| formula | space group | system | functional | remark | average electron effective mass [m0] | expt. |
|---|---|---|---|---|---|---|
| La<sub>2</sub>S<sub>2</sub>HF | No. 187 | - | rSCAN | - | 0.48 | - |
| Ag<sub>2</sub>BiGaS<sub>4</sub> | No. 121 | - | MVS | - | 0.65 | - |
| La<sub>2</sub>Zr<sub>2</sub>O<sub>7</sub> (lanthanum zirconate) | No. 4 | - | DFT (r2SCAN) | - | 2.20 | - |
| ordered Mg<sub>0.25</sub>Zn<sub>0.75</sub>Se<sub>0.75</sub>Te<sub>0.25</sub> | No. 160 | - | DFT (r2SCAN) | - | 0.15 | - |
| Ba<sub>2</sub>SrTi<sub>3</sub>O<sub>9</sub> | No. 8 | +1.5% [001]/[100] shear strain | DFT (r2SCAN) | - | 0.81 | - |
| In<sub>2</sub>PbZnCl<sub>6</sub> | No. 148 | lattice parameters set to In<sub>2</sub>PbMnCl<sub>6</sub> values | DFT (r2SCAN) | - | 0.44 | - |
| CdBiO<sub>2</sub>F | No. 11 | - | vdW-DF2 | - | 0.92 | - |
| hexagonal zinc telluride | No. 186 | - | DFT-PBEsol | - | 0.09 | ZnTe (F-43m): electron mass 0.124 m_e |
| Mg6SSeTe4 | P3m1 | +2.25% shear strain between [0001] and [11-20] | DFT-PBEsol | - | 0.23 | - |
| Ba<sub>4</sub>CdO<sub>5</sub> | No. 87 | - | BLYP | - | 0.43 | - |
| MgLa<sub>2</sub>ZrO<sub>6</sub> | No. 148 | under biaxial strain of +1.5% in the (0001) plane, other dimensions fixed | GAM | doubtful | 8.94 | - |
| Cs<sub>2</sub>ZnClI<sub>3</sub> | No. 71 | lattice parameters set to Cs<sub>2</sub>CdClI<sub>3</sub> values | rSCAN | - | 0.51 | - |
| Ca<sub>2</sub>MgS<sub>3</sub> | No. 164 | - | BLYP | - | 0.51 | - |
| SnS<sub>2</sub> (tin disulfide) | No. 227 | at 1 GPa | PBEsol+D3(BJ) | - | 0.34 | - |
| B<sub>4</sub>N<sub>2</sub>PAs | No. 8 | - | DFT (r2SCAN) | - | 0.26 | - |
| ordered CuZn<sub>0.5</sub>Cd<sub>0.5</sub>GaS<sub>3</sub> | No. 1 | biaxially strained by -1.2% in the (001) plane | hybrid DFT (HSE06) | - | 0.19 | - |
| Al2SSe2 | I41md | -3.6% uniaxial strain along [110] | rSCAN | - | 0.43 | - |
| CaPbSn<sub>2</sub>O<sub>6</sub> | No. 123 | - | DFT (r2SCAN) | - | 0.27 | - |
| Au<sub>2</sub>HgSiSSe<sub>3</sub> | No. 8 | - | DFT (r2SCAN) | doubtful: two programs disagree under PBEsol | 0.39 | - |
| ordered Na<sub>0.5</sub>Li<sub>0.5</sub>ScS<sub>2</sub> | No. 156 | - | hybrid DFT (HSE06) | - | 0.79 | - |
| LuSiO | No. 166 | - | DFT (r2SCAN) | doubtful | 0.82 | - |
| Al2S3 | Cm | - | DFT-PBEsol | - | 0.48 | - |
| Sn2Ta2O7 | C2/m | - | DFT (r2SCAN) | - | 1.11 | - |
| ordered PbSe<sub>0.4</sub>S<sub>0.4</sub>Te<sub>0.2</sub> | No. 71 | - | DFT (r2SCAN) | doubtful | 0.18 | - |
| CaPbTeO6 | P312 | - | TASK | - | 0.57 | - |
| C12H28NiP2Se4 | P21/c | at 1.5 GPa | DFT (LDA) | - | 2.06 | - |
| C<sub>8</sub>H<sub>6</sub>S<sub>2</sub> | No. 14 | +0.75% [001] uniaxial strain | SCC-DFTB+LJ (tight binding) | - | 7.53 | - |
| ZnBr<sub>3</sub> | No. 5 | lattice parameters set to CdBr<sub>3</sub> values | vdW-DF2 | doubtful: it relaxed to a cell whose proportions differ from the given one's by over 8% | 2.41 | - |
| ordered Ga<sub>0.625</sub>Al<sub>0.375</sub>Te<sub>0.125</sub>Se<sub>0.875</sub> | No. 156 | biaxially strained by -1.5% in the (0001) plane | SCAN | - | 0.58 | - |
| N (nitrogen) | No. 194 | - | GLLB-SC | doubtful: the differences between the cells may be largely numerical noise or rounding | 2.36 | - |
| AgLi<sub>2</sub>AsTe<sub>4</sub> | No. 121 | - | DFT (r2SCAN) | - | 0.24 | - |
| Pb<sub>2</sub>GeCl<sub>6</sub> | No. 166 | - | DFT (LDA) | - | 0.71 | - |